| crystal | symmetry | case | theory | length of the most stretched Zr–B bond at 17.5% shear strain [Å] | length of the most stretched Zr–B bond at 21% shear strain [Å] |
|---|---|---|---|---|---|
| ZrB2 | P6/mmm | AlB2-type structure, in shear on (11-20) along [0001], other stresses relaxed | r²SCAN | 2.780 | 2.834 |